Simulation summary

Task: estimate the r2SCAN result for Cu₃K₃P₂ (space group R3̄m, No. 166) (remark: without LO-TO splitting).
Answer: highest optical phonon frequency at Γ 371 cm^-1

Q: What does PET-MAD-S 1.6 (machine-learned potential) give for K₂FrF₃ (space group P3̄m1, No. 164) (-1.2% strain applied along the [0001] axis) (remark: without LO-TO splitting)?
A: The highest optical phonon frequency at Γ is 248 cm^-1.

Q: What does PBEsol give for Y₂La₂O₄TeSe (space group Amm2, No. 38) (under biaxial strain of +2% in the (001) plane, other dimensions fixed) (remark: without LO-TO splitting)?
A: The highest optical phonon frequency at Γ is 549 cm^-1.

Q: What does r2SCAN give for NaYSSe (space group Cmmm, No. 65) (remark: without LO-TO splitting)?
A: The highest optical phonon frequency at Γ is 325 cm^-1.

Task: estimate the r2SCAN result for delafossite PdRhO₂ (-2% strain applied along the [112̄0] axis) (remark: without LO-TO splitting).
Answer: highest optical phonon frequency at Γ 675 cm^-1
In the lab, unstrained PdRhO2 (delafossite, R-3m) shows a highest zone-centre phonon of 664 cm⁻¹ (A1g, highest of Raman-active modes only, Raman scattering).

Task: estimate the r2SCAN result for Zn₅Cd₂MgO₈ (space group P3m1, No. 156) (remark: without LO-TO splitting).
Answer: highest optical phonon frequency at Γ 615 cm^-1

Task: estimate the PBEsol result for zinc metasilicate (space group R3̄c, No. 167) (remark: without LO-TO splitting).
Answer: highest optical phonon frequency at Γ 1021 cm^-1

Q: What does PBEsol give for CoLaP (space group I4₁md, No. 109) (same cell size and shape as LaRhP) (remark: without LO-TO splitting)?
A: The highest optical phonon frequency at Γ is 263 cm^-1.

Q: What does PBEsol give for ordered MgGe₀.₅Sn₀.₅ (space group I4/mmm, No. 139) (remark: without LO-TO splitting)?
A: The highest optical phonon frequency at Γ is 219 cm^-1.

Q: What does HSE06 give for L10 AuCu (space group P4/mmm) (remark: without LO-TO splitting)?
A: The highest optical phonon frequency at Γ is 184 cm^-1.

Task: estimate the r2SCAN result for PdWNbZr (space group Immm, No. 71) (-1% strain applied along the [010] axis) (remark: without LO-TO splitting).
Answer: highest optical phonon frequency at Γ 249 cm^-1

Q: What does LDA give for ScBrI2 (space group C2/m) (at 6 GPa) (remark: without LO-TO splitting)?
A: The highest optical phonon frequency at Γ is 303 cm^-1.